First-principles data

β-Si₃N₄(0001) covered with NH₂ (6.0 nm⁻²) and NH (6.0 nm⁻²), band of the antisymmetric N-B stretch of BH2 bonded to B and N (2 modes per cell) at the reacting site after the step N-H* + B2H6 → N-B2H5* + H2, cell area 1.5 nm² by rev-vdW-DF2 (remark: the product may have lower forms) => mean length of the stretching bonds 1.553 Å
gas-phase protolysis Rh(EtCp)(cod) + HCl → Rh(cod)Cl + EtCpH, EtCpH: 1-ethylcyclopentadiene, cod: 1,5-cyclooctadiene by transition-state theory with Eckart tunneling on r2SCAN-D4//ωB97X-D3(BJ) (remark: the same calculation in ωB97M-V missed its lab check on rates) => log10 of the rate constant in cm³ molecule⁻¹ s⁻¹ (100 °C, high-pressure limit) -20.6, log10 of the rate constant in cm³ molecule⁻¹ s⁻¹ (200 °C, high-pressure limit) -19.1, log10 of the rate constant in cm³ molecule⁻¹ s⁻¹ (300 °C, high-pressure limit) -18.1, log10 of the rate constant in cm³ molecule⁻¹ s⁻¹ (400 °C, high-pressure limit) -17.4